DFT results

crystal, space group, system, theory, remark, result
N occupying the oxygen site in amorphous 2:2:1 In-Ga-Zn oxide, -, "at an O site originally bonded to Ga at 1.84 Å, Zn at 2.02 Å, In at 2.09 Å", HISS, "a learned potential made the glass; not checked against measurements, and a related check on crystals missed; a single hole may be bound too weakly; one site in one model", trap depth E_c − E_t (+1/0) 1.54 eV; trap depth E_c − E_t (0/−1) 0.55 eV; trap level E_t − E_v (+1/0) 1.85 eV; trap level E_t − E_v (0/−1) 2.84 eV
"dissociative electron ionisation of an isolated CHF2CH2 molecule into C2H3F⁺, atomic fluorine and 2 outgoing electrons", -, "parent molecule: 2,2-difluoroethyl radical", r2SCAN-D4//ωB97X-D3(BJ), not checked against measurements, thermodynamic threshold (T = 0 K) 12.50 eV
amorphous InGaZnO4 with a low mass density of 5.24 g cm⁻³, -, "In atom (bonded to 5 O; 3.67 Å from the defect) at interstitial H (charge -1; as H on metal; nearest metals Ga at 1.6 Å, Ga at 1.8 Å, Ga at 2.6 Å, Zn at 2.7 Å and Zn at 3.4 Å)", DFT-r2SCAN, "not checked against measurements; a learned potential made the glass; usually not the lowest form at this charge; without the cell's charged background, about 0.2 eV higher per unit of positive charge; with the core hole its sign may differ", "In 1s binding energy shift in the initial-state approximation, relative to the In mean in the pristine film -0.20 eV; initial-state indium 1s core-electron binding energy minus that of the same atom without the defect -0.16 eV"
anatase titanium(IV) oxide, I41/amd, "defect pair of N replacing O and H at an interstitial site, charge +1, spin 1/2, about Cs symmetry, nucleus: O with 3 Ti at 1.92 to 2.05 Å, 2.55 Å from the atom with the most spin, mean of 2 alike", PBEsol on HSE06 geometries, this charge is never the stable one, a_iso(¹⁷O) -11.2 MHz; ¹⁷O axial hyperfine parameter b with A∥ = a + 2b -10.6 MHz; ¹⁷O quadrupole coupling constant 1.54 MHz; Voronoi atomic spin population ρ 0.067 electrons
amorphous indium gallium oxide with an atomic In:Ga ratio of 1:2, -, "Ga atom (neighbours O at 1.87, 1.88, 1.90, 1.96 and 2.12 Å; nearest metal Ga at 2.93 Å; 2.51 Å from the defect) at interstitial H (charge 0; as H on metal; nearest metals Ga at 2.1 Å, Ga at 2.5 Å, In at 2.5 Å, Ga at 2.6 Å and Ga at 3.1 Å)", HSE06 on r2SCAN geometries, a learned potential made the glass; this form is never the stable one in HSE06, N_s↑ − N_s↓ in the atom's PAW sphere -0.002 electrons; p-electron spin moment of the atom within its PAW sphere -0.002 electrons; local d spin magnetization in the PAW sphere 0.001 electrons
clean Si(100)-p(2×2) surface with asymmetric dimers, -, "surface Si atom (bonded to 3 Si, and to O of the adsorbate; 0.3 Å below the adsorbate-free surface's top heavy atom) beside reacted HCOOH (split into CHO2 (on Si) and H (on Si)), coverage 0.85 per nm²", PBEsol ΔSCF on r2SCAN+rVV10 geometries, other products may be lower, Si 2p3/2 XPS binding energy referred to the vacuum level of the surface before adsorption and calibrated to a single measured peak 105.19 eV; Si 2p3/2 core-level shift with respect to the substrate line 0.85 eV
gas-phase reaction ZrEt(OMe)3 → ZrH(OMe)3 + C2H4, -, -, PBE0-D3(BJ), not checked against measurements, single-step barrier height in enthalpy at 298 K 137.4 kJ/mol; one-step activation entropy at 298 K and 1 bar -16 J/(mol K)
"HI* → H* + I* dissociation on Si-terminated RhSi(011) (MnP type, axes b < a < c)", -, -, rev-vdW-DF2, not checked against measurements, reaction energy at infinite separation of the adsorbed species -1.26 eV